one palladium atom on an unsupported hexagonal BN monolayer with a 21.8° tilt boundary of five- and seven-membered rings, with B-B bonds; RPBE on r²SCAN+rVV10 geometries (remark: the same calculation in r2SCAN+rVV10 missed its lab check); binding energy at the global-minimum site with respect to the free atom, positive if bound: 1.33 eV; saddle-point energy for permeation relative to the free atom: 2.45 eV; lowest-energy-site energy with respect to an adatom on the pristine monolayer: -0.86 eV; energy change from an adatom on the pristine sheet to the transition state for crossing the sheet: 2.93 eV
γ-InSe [R3m], P_{i} defect; DD-RSH-CAM (remark: a lower state may be missing; this method missed its lab check); highest stable defect charge state: 1 e; minimum stable charge state: -1 e
free pair of neutral germanium and thallium atoms, collision treated classically, repulsive wall only, lowest state found, as a function of relative translational energy; scalar-relativistic MP2 (remark: not checked against measurements); momentum-transfer cross section at 100 eV: 4.86 Å²; momentum-transfer cross section at 300 eV: 3.19 Å²
cubic Cu [Fm-3m], fully relaxed (001)[110] shear deformation; DFT-r2SCAN (remark: past the first instability in r2SCAN); strain normal to the shear plane at 17.5% shear strain: 6.2 %; strain normal to the shear plane at 21% shear strain: 7.8 %; strain normal to the shear plane at 24.5% shear strain: 9.4 %; strain normal to the shear plane at 28% shear strain: 10.9 %
rutile SnO2, P_{Sn} defect, charge state +1; DFT-r2SCAN; minimum principal value of the onsite force-constant tensor Φ_ii of the phosphorus atom: 16.1 eV/Å²; P self-force constant in the principal direction of intermediate stiffness: 23.4 eV/Å²; on-site force constant of P along the stiffest direction: 28.9 eV/Å²
anatase TiO2 [I41/amd], vanadium (V, which isn't a vacancy) on Ti's site, in its lowest form at each charge; DFT-HSE06 (remark: the supercell may bias an open shell's anisotropy; not checked against measurements); lowest principal elastic dipole moment at charge -1 and E_F = E_v (positive sign: defect expands the lattice): -0.1 eV; intermediate principal value of the force dipole tensor (elastic dipole, positive for dilation of the crystal) in the -1 charge state, E_F at the valence band top: 3.1 eV; maximum eigenvalue of the elastic dipole tensor P_ij for q = -1 and E_F = E_VBM (positive = expansive): 6.4 eV
amorphous SiO2 with 4.1 OH/nm², reaction C5H13O2Si* + H* → C3H8 + C2H6O2Si* at a full inhibitor layer of trimethoxy(propyl)silane (bound by Si(nPr)(OMe)3 + H* → SiC5H13O2* + CH4O; 2.8 per nm²), simulation cell cross-section 1.45 nm²; transition-state theory on HSE06-D3(BJ)//r²SCAN+rVV10 (remark: r2SCAN+rVV10 missed its lab check on layers' densities and losses; a higher saddle may lie on the way; one patch of a glass that a learned potential made; the loss may only thin the layer; the slab has a lower form); log10 of the net rate per site in s⁻¹ at 150 °C, ignoring competing reactions: -17.9; log10 of the net rate per site in s⁻¹ at 250 °C, ignoring competing reactions: -12.1; log10 of the net rate per site in s⁻¹ at 350 °C, ignoring competing reactions: -8.1; log10 of the net rate per site in s⁻¹ at 450 °C, ignoring competing reactions: -5.3
clean CoSi2(111) with the surface stacking sequence Si/Co/Si, surface Si atom (bonded to 3 Co, and to N of the adsorbate; 0.2 Å above the adsorbate-free surface's top heavy atom) beside intact adsorbed Co(CO)3(NO), surface coverage 0.91 nm⁻²; r²SCAN ΔSCF on r²SCAN+rVV10 geometries (remark: its lab check passed, but had no case like this; at best metastable, as a reacted form is lower); Fermi-referenced Si 2p3/2 XPS binding energy calibrated to a single measured peak: 99.31 eV; Si 2p3/2 binding energy shift relative to the substrate peak: -0.08 eV; initial-state term of ΔE_B(Si 2p3/2) relative to the substrate line: 0.02 eV; screening component of the substrate-referenced silicon 2p3/2 binding-energy shift: -0.10 eV
Ru [P63/mmc], jump of one solute Al atom into a neighboring Ru vacancy, 2.7 Å jump with fractional vector 1, 1, 0; RPBE + a wind-force scattering model (remark: the same calculation in r2SCAN missed its lab check; its sign is often wrong in transition metals); wind effective charge–resistivity product K for current along the hop direction (negative if the atom is pushed with the electrons): 68 μΩ-cm
Si, Ge_{Si}–V_{Si}, spin-polarized, total moment 1 μB at charge state -1 and 0 μB at charge state -2, not the lowest-energy structure but a metastable one at charge state -1; DFT-r2SCAN (remark: one vibration describes it poorly; one charge would lose its carrier to a band; other motions may carry the capture; the carrier moves to other atoms on the way, and a lower barrier may exist; such barriers missed their lab check, and real ones can be far lower); Marcus activation energy for hole capture by the defect in charge state -2: 0.32 eV
gaseous Al(SiH3)Cl2, name: dichloro(silyl)aluminium; ωB97X-D3(BJ); ZPE: 0.768 eV; lowest harmonic vibrational frequency: 34 cm-1; highest harmonic frequency: 2254 cm-1
the reaction CCO* → CO* + C* on Rh(111); harmonic transition-state theory on rev-vdW-DF2 (remark: this method missed its lab check on barriers); log10 of the forward rate coefficient in s⁻¹ at 200 °C: 7.6; log10 of the forward rate coefficient in s⁻¹ at 300 °C: 8.4; log10 of the forward rate coefficient in s⁻¹ at 400 °C: 9.1; common logarithm of the rate constant of the back reaction in s⁻¹ per site, at 300 °C and unit coverages: 2.0
amorphous Si2N2O with 1.7 NH2, 3.4 OH and 3.4 NH per nm², reaction Hf(NMe2)4 → HfC8H24N4(H)* (in which the surface's O-H bond parts, with what it took from the surface in brackets; Hf(NMe2)4 = tetrakis(dimethylamido)hafnium), 1.18 nm² cell, gas at 10 Pa; transition-state theory on rev-vdW-DF2//r²SCAN+rVV10 (remark: this method missed its lab check on sticking probabilities; crowded by its periodic images; from a constrained structure, not a true saddle; its edge-sharing tetrahedra may be unusually reactive; one patch of a glass that a learned potential made; the adsorbed molecule has a nearly broken bond; the product can fall back, so it assumes a further step that takes 1 s; the slab has a lower form; with estimated vibrations); log10 of the net rate per site in s⁻¹ at 150 °C, ignoring competing reactions: -7.7; log10 of the net rate per site in s⁻¹ at 250 °C, ignoring competing reactions: -10.3; log10 of the net rate per site in s⁻¹ at 350 °C, ignoring competing reactions: -12.1; log10 of the net rate per site in s⁻¹ at 450 °C, ignoring competing reactions: -13.4
Cl at the fcc Ir Σ5 (310)[001] symmetric tilt GB, solute at the most compressed Ir site of the GB, 1 atom per 0.94 nm²; DFT-r2SCAN (remark: this method missed its lab check); E_seg vs. substitutional solute in bulk Ir (E_seg < 0: segregation favored): 0.04 eV
tungsten cluster (n = 5) on a bare GaN(10-10) substrate, energetically best mounded or standing shape; r²SCAN+rVV10; shortest W-W bond length in the cluster: 2.41 Å; shortest distance to a surface N atom: 2.05 Å; net Bader charge of the cluster: 1.83 e; net spin magnetisation of the cluster by Hirshfeld partitioning: 0.0 μB; energy to detach the cluster from the support with its shape held frozen (positive if bound): 10.29 eV
Au3Cd [Pm-3m]; PBEsol + Boltzmann transport (remark: the same calculation in r2SCAN missed its lab check); phonon-limited electrical resistivity at 295 K: 5.63 μΩ-cm; phonon-limited electrical resistivity at 373 K: 7.14 μΩ-cm; phonon-limited electrical resistivity at 673 K: 13.0 μΩ-cm